First-principles data

formula & space group & case & method & remark & result \\
\hline
V4GaC2As & P-6m2, No. 187 & - & DFT-HSE06 & without LO-TO splitting & highest optical phonon frequency at Γ 676 cm-1 \\
C5H8NO3PS & P21/c, No. 14 & at 3 GPa & HSE06+D3(BJ) & without LO-TO splitting & highest optical phonon frequency at Γ 3266 cm-1 \\
OsTeSe & P2/m & - & SCAN+rVV10 & - & V/N 20.6 Å³/atom \\
LaMnSbO6 & P312, No. 149 & - & rVV10+U & doubtful & directional harmonic mean hole mass ⟨1/mh*⟩⁻¹ 2.215 m_0 \\
W5MoN6 & P3m1, No. 156 & +2% biaxial strain in the (0001) plane & optB88-vdW & - & average DOS within approximately ±0.4 eV of the Fermi level 0.725 states/eV per atom; strain energy 11.51 meV per atom; average in-plane stress (tensile positive) 7.608 GPa \\
Hg3STe2 & Imm2, No. 44 & - & Stillinger-Weber (force field) & - & isotropic shear modulus μ (Hill approximation) 15.93 GPa; VRH Young's modulus 43.07 GPa; Poisson's ratio (Voigt–Reuss–Hill average) 0.352; polycrystalline longitudinal elastic wave velocity vl 2.940 km s⁻¹; transverse sound velocity vt of the polycrystalline aggregate 1.406 km s⁻¹; Debye temperature ΘD from the average sound velocity 150.6 K \\
LaHfP2 & R-3m, No. 166 & - & PET-MAD-S 1.6 (machine-learned potential) & - & single-crystal elastic constant C44 88.70 GPa; Poisson's ratio (Voigt–Reuss–Hill average) 0.228; polycrystalline longitudinal elastic wave velocity vl 5.087 km s⁻¹; transverse sound velocity vt of the polycrystalline aggregate 3.020 km s⁻¹; Debye temperature ΘD from the average sound velocity 355.4 K \\
CrCo2Sn & Fm-3m & - & DFT-PBEsol & - & average DOS within approximately ±0.2 eV of the Fermi level 0.639 states/eV per atom; avg. Fermi velocity vF 1.777 10⁵ m/s; spin polarization ratio near the Fermi energy 94.43 %; isotropic shear modulus μ (Hill approximation) 82.01 GPa; VRH Young's modulus 216.5 GPa; single-crystal elastic constant C11 260.6 GPa \\
Pb2Cd3Se3Te2 & R3m, No. 160 & on the lattice of Hg2Cd3Se3Te2 & DFT-r2SCAN & - & mean nearest-neighbour (NN) spacing 2.696 angstrom; ⟨dNN⟩ (Pb site, 4-fold coordination) 2.905 angstrom \\
CdScBi & P4/nmm, No. 129 & - & DFT (LDA) & - & average DOS within approximately ±0.2 eV of the Fermi level 0.519 states/eV per atom \\
CClAs & I4mm, No. 107 & at 1.5 GPa & r2SCANh & - & theoretical band gap 3.26 eV \\
CaIn2CdCl6 & R3 & - & DFT (LDA) & - & me* 0.85 m_0 \\
Hg2Mg3S4Se & R3m, No. 160 & - & DFT-r2SCAN & - & directional harmonic mean hole mass ⟨1/mh*⟩⁻¹ 0.361 m_0 \\
Zr2WAl2 & P4/mbm, No. 127 & - & DFT-HSE06 & - & bulk modulus 147 GPa \\
HfSn2S6 & C2/m & - & rev-vdW-DF2 & - & V/N 22.9 Å³/atom \\
Zr3Pt4As4 & I-42m, No. 121 & on the lattice of Zr3Pt4Sb4 & DFT-HSE06 & - & theoretical band gap 0.74 eV \\